Simulation summary

Crystal & Space group & Method & Bader partial charge averaged over La sites [e] & Bader partial charge averaged over Y sites [e] & Bader partial charge averaged over Al sites [e] & Bader partial charge averaged over Si sites [e] \\
\hline
LaYAlSi & Amm2 & r²SCAN & 1.15 & 1.53 & -0.31 & -2.36 \\